Simulation summary

underdense amorphous InGaZnO4 of density 5.24 g/cm³, O atom (bonded to 1 In, 1 Ga and 1 Zn; 3.14 Å from the defect) at interstitial H (charge +1; as a hydroxyl; nearest metals Ga at 2.4 Å, In at 2.6 Å, Zn at 3.2 Å, Zn at 3.4 Å and Ga at 3.8 Å) by r2SCAN meta-GGA (remark: not checked against measurements; a learned potential made the glass; the structure isn't a minimum in HSE06; without the cell's charged background, about 0.2 eV higher per unit of positive charge; with the core hole its sign may differ) → initial-state O 1s binding-energy shift (relative to its element's mean in the defect-free film) -0.20 eV, initial-state O 1s binding-energy shift (relative to the same atom without the defect) 0.00 eV